At the r2SCAN meta-GGA level, O interstitial at the asymmetric 64° (8 -9 1 12)/(3 2 -5 -18) grain boundary in hcp Ru (site ranked 3 of 159 from the most stable by a learned potential, 0.8 solute atoms per nm²) (remark: not checked against measurements) shows a segregation energy relative to the most stable bulk Ru site (negative = bound) of -2.48 eV.